gas-phase dissociation MoOCl(OtBu) → MoO(OtBu) + Cl / r2SCAN-D4//ωB97X-D3(BJ) (remark: not checked against measurements) / D_0 4.39 eV
bare non-crystalline InGaZnO4, surface Ga atom (bonded to 3 O, and to C of the adsorbate; 1.9 Å below the adsorbate-free surface's top heavy atom) beside intact adsorbed hexafluorobutadiene, coverage = 0.86/nm2 / PBEsol ΔSCF on r2SCAN+rVV10 geometries (remark: its lab check passed, but had no case like this; one small patch, and a learned potential made the glass; its calibration, in a metal, may not carry over; a bond of the surface opens) / BE(Ga 2p3/2) relative to E_vac of the surface prior to adsorption (single-line experimental calibration) 1122.65 eV
acetylacetone (enol) adsorbed on chlorinated rutile TiO2(110), with 2.6 terminal Cl and 2.6 bridging Cl per nm², undissociated, 0.87 molecules/nm² / r2SCAN+rVV10 (remark: not checked against measurements; depends on the slab's thickness) / binding energy to the surface (negative if bound) -1.60 eV
Mo3Si (Pm-3n), self-supporting film (orientation (100), thickness 0.43 nm), slab of 3 atomic layers ending in molybdenum/silicon planes on both sides / PBEsol on rescaled r2SCAN geometries / maximum magnetic moment per atomic site 0.14 μB / minimum local magnetic moment (negative if antiparallel to the largest) 0.00 μB / signed sum of atomic magnetic moments in the 7-atom cell 0.56 μB
thermal ALD of TiAl on Al-terminated γ-TiAl(110) from TiF4, then AlH(CH3)2, doses: 10 Pa for 2 s then 100 Pa for 10 s, with 5 s purges / a mean-field microkinetic model on optB88-vdW//rev-vdW-DF2 (worse than guessing on published processes) (remark: this model missed its lab check; some by-products' volatility is assumed; saturation is unsure, as dense layers rebuild the surface; no growth of TiAl, with solid TiC favoured; that may be false, as this functional puts deposition too far uphill; not yet steady) / net Al growth per cycle at 100 °C -0.0051 atoms/nm² / net Ti growth per cycle at 100 °C 0.0056 atoms/nm²
aqueous [NbF5(OH)]⁻, octahedral, singlet / B3LYP-D4/C-PCM with 12 explicit outer waters / mean length of the Nb–F bonds 1.958 Å / Nb–O(H) bond length (avg.) 1.815 Å / H-bond count with outer waters (solute as donor) 1 / nHB accepted from outer-shell waters 5
α-AlF3(01-12) with one added AlF3 unit, reaction Al(Me2amd)2* + F* → AlF(Me2amd)2(g) (Me2amd = N,N'-dimethylacetamidinate) at the added Al atom (originally bonded to 5 F), 1.92 nm² cell / r2SCAN+rVV10 (remark: not checked against measurements; a state may be metastable) / energy required for desorption of the etch product 3.85 eV
W (Im-3m), unsupported nanowire of diameter 0.61 nm with its axis along [111], made, temperature 300 K, axial current flow, 5 atoms in the 1D unit cell / r2SCAN (remark: not checked against measurements; another spin state competes) / G_ball (ΔEF = -0.2 eV) 6.17 G₀ / G_ball (ΔEF = -0.1 eV) 6.91 G₀ / G_ball (ΔEF = +0.1 eV) 6.01 G₀ / G_ball (ΔEF = +0.2 eV) 5.95 G₀